DFT results

Formula & Symmetry & Theory & Remark & Total magnetic moment per atom [μB per atom] \\
\hline
Ag6 As6 Cd1 Hg1 O24 Sr4 & No. 1 & r²SCANh & - & 0.00 \\
V2O5 & I-4 & r²SCAN+U & - & 0.00 \\
Cs1 Ga1 Se1 Te1 & No. 15 & r2SCAN & - & 0.00 \\
Bi3 La6 Ru1 Se2 & No. 12 & r²SCAN+rVV10 & the magnetic order is undecided & 0.08 \\
Au4 Sn4 Zr3 & No. 215 & r2SCAN & - & 0.00 \\
S1 Sn1 & No. 11 & HSE06+D3 & - & 0.00 \\
C1 Ca3 O5 & No. 140 & r2SCAN & - & 0.00 \\
In7 K2 Ni9 Sb4 & No. 166 & r²SCAN+rVV10 & - & 0.00 \\
F4 Li2 Ni3 O2 & No. 12 & r²SCAN+U & - & 0.00 \\
FrRb11(OCN)11(SeCN) & P1 & r²SCANh & - & 0.00 \\
Bi1 Mn1 S4 Sb1 & No. 4 & r²SCAN+rVV10 & - & 0.00 \\
Tc2Fe & I4/mmm & OFR2 & the magnetic order is undecided & 1.04 \\